DFT results

HSE06 on r²SCAN+rVV10 geometries predicts that the perovskite phase of CaSnO3 (cell and ions fully relaxed at 0 GPa, Pnma) (remark: not checked against measurements) has a computed bandgap energy of 4.28 eV.
HSE06 on r²SCAN+rVV10 geometries predicts that La,F-codoped monoclinic Hf0.5Zr0.5O2 (P21/c) with La on 6.25% of cation sites and F on 3.12% of anion sites (stress-free, Hf15Zr15La2O62F2 SQS supercell, one configuration) (remark: not checked against measurements) has a computed bandgap energy (counting any defect levels) of 5.49 eV.
LDA gives a 4-layer stack of InSe in AbbA CaaC AccA CaaC stacking (sites labeled bottom to top, uppercase for anions and lowercase for cations) (remark: not checked against measurements) a computed bandgap energy of 0.71 eV.
HSE06 on r²SCAN+rVV10 geometries predicts that anatase TiO2:Sr,F (1 Sr replacing Ti, 2 F replacing O, 16-formula-unit cell) (lowest-energy arrangement identified, zero stress, space group P-4m2) (remark: not checked against measurements) has a computed bandgap energy of 3.70 eV.
HSE predicts that Sc-doped monoclinic ZrO2 (P21/c) with Sc on 18.8% of cation sites and charge-compensating vacancies on 4.69% of O sites (stress-free, Zr26Sc6O61 SQS supercell, one configuration) (remark: not checked against measurements) has a computed bandgap energy (counting any defect levels) of 5.35 eV.
HSE06 on r²SCAN+rVV10 geometries predicts that wurtzite GaN with Gd on 8.33% of the cation sites ((0001) film at +1% biaxial strain, one quasi-random Ga44Gd4N48 cell) (remark: this method missed its lab check; 4f levels left out) has a computed bandgap energy (counting any defect levels) of 3.03 eV.
GGA-PBEsol predicts that the layered hexagonal polymorph of Al0.75Sc0.25N (kept unbuckled) with beryllium on 12.5% of the metal sites and 4.17% of the nitrogen sites vacant for charge balance (stress-free, Al30Sc12Be6N46 SQS supercell, one configuration) (remark: the same calculation in HSE06 missed its lab check) has a computed bandgap energy (counting any defect levels) of 1.47 eV.
HSE predicts that polar orthorhombic (Pca21) ZrO2 with Mo on 6.25% of the cation sites and compensating vacancies on 3.12% of the cation sites (stress-free, one quasi-random Zr29Mo2O64 cell) (remark: not checked against measurements) has a computed bandgap energy (counting any defect levels) of 3.41 eV.
r²SCAN+rVV10 predicts that the (10-10)-oriented 180° wall in LiNbO3 (R3c) (X-wall, +2% biaxial strain in the basal plane) (remark: not checked against measurements) has a computed bandgap energy (of a single domain, on the supercell's k-mesh) of 3.98 eV, a computed bandgap energy (with the walls, on the supercell's k-mesh) of 3.13 eV, a ΔE_VBM relative to a single domain of 0.19 eV and a conduction band edge energy referenced to the single-domain conduction band edge of -0.66 eV.
HSE06 on r²SCAN+rVV10 geometries predicts that polar orthorhombic (Pca21) Hf0.5Zr0.5O2 with N on 3.12% of the anion sites and compensating vacancies on 1.56% of the O sites (zero stress, one Hf16Zr16O61N2 SQS supercell, best unconstrained minimum-energy path found for switching 32 f.u.) has a computed bandgap energy (at the transition state) of 4.91 eV.
r²SCAN+rVV10 gives In-doped rocksalt Ga0.75Sc0.25N with 16.7% of the cation sites substituted (stress-free, Ga28Sc12In8N48 SQS supercell, one configuration) (remark: the same calculation in HSE06 missed its lab check) a computed bandgap energy (counting any defect levels) of 1.71 eV.
HSE06 on r²SCAN+rVV10 geometries gives polar orthorhombic (Pca21) Hf0.5Zr0.5O2 with Pb on 6.25% of the cation sites and compensating vacancies on 3.12% of the O sites (stress-free, one quasi-random Hf15Zr15Pb2O62 cell, lowest unconstrained path found for polarization reversal in 32 formula units) a computed bandgap energy (at the transition state) of 4.16 eV.
r²SCAN+rVV10 predicts that perovskite-type SrTiO3 in which barium replaces 4 of the strontium atoms in 8 formula units (one quasi-random cell, (001) film at 0% biaxial strain, space group Cc) (remark: not checked against measurements; for one orientation of the dopants) has a computed bandgap energy of 2.51 eV.
HSE06 on r²SCAN+rVV10 geometries predicts that wurtzite-structure ZnO with 66.7% of its cation sites occupied by Mg (film orientation (0001), -3% biaxial strain, Mg32Zn16O48 simulation cell, one quasi-random structure) (remark: this method missed its lab check) has a computed bandgap energy (counting any defect levels) of 4.19 eV.
HSE gives wurtzite GaN with 6.25% Zn on the cation sublattice compensated by V_N on 2.08% of N sites (stress-free, Ga45Zn3N47 SQS supercell, one configuration) (remark: this method missed its lab check) a computed bandgap energy (counting any defect levels) of 2.07 eV.
DD-PBE0 on r²SCAN+rVV10 geometries gives anatase-type TiO2 with Ti-site co-doping by 1 In and 1 Ta per 8 formula units (lowest-energy arrangement identified, zero stress, space group P-42m) (remark: not checked against measurements; its symmetry isn't settled) a computed bandgap energy of 3.55 eV.
DD-PBE0 on r²SCAN+rVV10 geometries gives oxygen-deficient Ga-doped rutile TiO2 (2 Ti-site Ga and 1 O vacancy in 8 f.u.) (lowest-energy configuration found, (001) film under 0% biaxial strain, space group Cm) (remark: not checked against measurements) a computed bandgap energy of 3.54 eV.
r²SCAN+rVV10 predicts that polar orthorhombic (Pca21) HfO2 with Ca on 3.12% of the cation sites and compensating vacancies on 1.56% of the O sites (clamped to the polar phase's (001) plane at +1% biaxial strain, in its own lowest orientation, one quasi-random Hf31CaO63 cell) (remark: not checked against measurements) has a computed bandgap energy (counting any defect levels) of 4.06 eV.
HSE06 on r²SCAN+rVV10 geometries gives perovskite BaTiO3 with 2 Nb for Ti and 1 Ba vacancy in 8 formula units (lowest arrangement found, stress-free, space group Cm) (remark: not checked against measurements) a computed bandgap energy of 3.32 eV.
HSE06 on r²SCAN+rVV10 geometries predicts that monoclinic (P21/c) Hf0.5Zr0.5O2 with Ca on 3.12% of the cation sites and compensating vacancies on 1.56% of the O sites (clamped to the polar phase's (001) plane at +1% biaxial strain, in its own lowest orientation, one quasi-random Zr16Hf15CaO63 cell) (remark: not checked against measurements) has a computed bandgap energy (counting any defect levels) of 5.35 eV.
HSE predicts that monoclinic (P21/c) Hf0.5Zr0.5O2 with Al on 6.25% of the cation sites, compensating vacancies on 1.56% of the O sites and uncompensated vacancies on 1.56% of the O sites (stress-free, one quasi-random Hf15Zr15Al2O62 cell) (remark: not checked against measurements) has a computed bandgap energy (counting any defect levels) of 1.96 eV.
HSE06 on r²SCAN+rVV10 geometries gives a stack of α-In2Se3-type Ga2Se3 (fourfold side up), α-In2Se3-type Ga2Se3 (fourfold side down) and α-In2Se3-type Ga2Se3 (fourfold side down) (bottom to top) in AcBbA BcCaB CaAbC stacking (sites labeled bottom to top, uppercase for anions and lowercase for cations) (remark: not checked against measurements) a computed bandgap energy of 0.40 eV.
r²SCAN+rVV10 predicts that perovskite BaTiO3 with 6 Zr for Ti in 8 formula units (one quasi-random cell, stress-free, space group P4mm) (remark: not checked against measurements; its symmetry isn't settled) has a computed bandgap energy of 3.17 eV.
r²SCAN predicts that antipolar orthorhombic (Pbca) HfO2 with Sr on 3.12% of the cation sites and compensating vacancies on 1.56% of the O sites (clamped to the polar phase's (111) plane at +2% biaxial strain, in its own lowest orientation, one quasi-random Hf31SrO63 cell) (remark: not checked against measurements) has a computed bandgap energy (counting any defect levels) of 4.69 eV.